We ran r²SCAN+rVV10 on a neutral Mg vacancy in MgZn2O3 (P-3m1) (48-atom cell) (remark: doubtful) and found that its net magnetic moment of the simulation cell (spin only) is 0.466 Bohr magnetons and its maximum spin magnetic moment on a single atom is 0.099 Bohr magnetons.
We ran DFT (PBEsol) on orthorhombic hafnium titanium iridium oxide Hf2TiIrO8 (Cmm2, orthorhombic) and found that its mean density of states in a window of roughly ±0.4 eV centred on EF is 0.392 states/eV per atom and its maximum spin magnetic moment on a single atom is 0.038 Bohr magnetons.